Computed values

Formula & Symmetry & System & Functional & Result \\
\hline
Al$_{8}$Ni & No. 139 & neutral vacant aluminum site (next to 10 Al and 2 Ni), 27-atom simulation cell & DFT-r2SCAN & mean outward displacement of first-shell atoms from the defect site -0.041 Å; largest host-atom relaxation distance 0.363 Å \\
Al$_{7}$Cu$_{3}$Ru$_{4}$ & No. 123 & - & DFT-PBEsol & E$_{f}$ -0.53 eV/atom \\
Ta4CoAl & P4/mcc & (101) surface, 7.8 Å film & mBEEF & N(E) within ~0.2 eV of E$_{F}$ 0.989 states/eV per atom \\
CaAu2Si2 & - & (100) film, about 11 Å thick & DFT (LDA) & N(E) within ~0.2 eV of E$_{F}$ 0.423 states/eV per atom \\